First-principles data

[GGA-PBE] In₂Ca (space group P6₃/mmc), ε_biax = +0.5% in the (101̄0) plane: density of states within about 0.2 eV of the Fermi level = 0.167 states/eV per atom